Calculated properties

Y8P3SeS4 (R-3m, rhombohedral) by DFT (r2SCAN) → average Bader volume of Y 15.3 Å^3, average Bader volume of P 30.0 Å^3, average Bader volume of Se 30.3 Å^3, average Bader volume of S 28.1 Å^3
K2BeS2 (Ibam) by DFT (r2SCAN) → hole effective mass along [001] 0.96 m₀, hole eff. mass (b direction) 3.1 m₀, a-axis hole mass mh,a 12 m₀
Cs2LiPuI6 (C2/m, monoclinic) by r²SCAN+rVV10 → calculated Eg 1.03 eV
RbAg2Pb2F7 (Immm, orthorhombic) by DFT (r2SCAN) → CBM effective mass 0.52 m₀
YIrAl (Pbcm, orthorhombic) by DFT (r2SCAN) → n(Y 4d) per atom summed over filled states 2.0, occupied Y 4d band centre relative to EF -2.36 eV, n(Ir 5d) per atom summed over filled states 8.2, occupied Ir 5d band centre relative to EF -2.70 eV, n(Al 3p) per atom summed over filled states 2.2, occupied Al 3p band centre relative to EF -3.33 eV
Li3Tl2 (R-3m, rhombohedral) by DFT (r2SCAN) → hyperbolic bandwidth 0.00 eV, mean imaginary dielectric constant ε₂ due to interband transitions at wavelengths of 800 to 2500 nm 22
C32H32N2O3 (C2) by r²SCAN+rVV10 → electric field gradient Vzz at N -6.73 ×10²¹ V/m², asymmetry parameter η of the N EFG tensor 0.14, magnitude of the N quadrupole coupling constant 3.33 MHz, maximum nitrogen nuclear quadrupole resonance (NQR) frequency 2.61 MHz
RaVSe3 (Cmc21, orthorhombic) by r²SCAN+rVV10 → ΔEf -1.47 eV per atom
Ho5Au2Bi (I4/mcm) by DFT (r2SCAN) → hyperbolic bandwidth 0.00 eV, mean imaginary dielectric constant ε₂ due to interband transitions at wavelengths of 800 to 2500 nm 34
Sc2IrAu (P4/mmm, tetragonal) by DFT (r2SCAN) → ε′(633 nm) -3.7, dielectric loss factor ε″ at 633 nm wavelength 9.0
Sc2CoPt9 (P4/mmm, tetragonal) by DFT (r2SCAN) → partial DOS of Sc 3d states at EF per eV and Sc atom 0.14, partial DOS of Co 3d states at EF per eV and Co atom 0.49, partial DOS of Pt 5d states at EF per eV and Pt atom 0.77
Na4Mn3ZrSe8 (R-3m, rhombohedral) by DFT (r2SCAN) → magnetization M 0.81 Bohr magnetons per atom
MgCo3O6 (C2) by r²SCAN+U → n(Co 3d) per atom summed over filled states 7.1, centre of gravity of the occupied Co 3d states with respect to the top of the valence band -2.49 eV, n(O 2p) per atom summed over filled states 5.0, centre of gravity of the occupied O 2p states with respect to the top of the valence band -3.26 eV
RbGeBr2F (P21/m, monoclinic) by r²SCAN+rVV10 → ⟨q_Bader⟩(Rb) 0.87 e, ⟨q_Bader⟩(Ge) 1.16 e, ⟨q_Bader⟩(Br) -0.63 e, ⟨q_Bader⟩(F) -0.77 e
SrLaO2At (P21/m, monoclinic) by r²SCAN+rVV10 shifted to the HSE06 gap → direct optical absorption onset E_onset at 1 μm⁻¹ 4.14 eV, calculated offset of the absorption onset above the band gap 0.07 eV, direct optical absorption onset E_onset at 10 μm⁻¹ 5.00 eV, α_direct at λ = 589 nm 0.00 per μm, ideal PCE at 0.5 μm absorber thickness (direct transitions only) 0.0 %
Rb2UBr5 (Pnma) by r²SCAN+U → ΔEf -1.96 eV per atom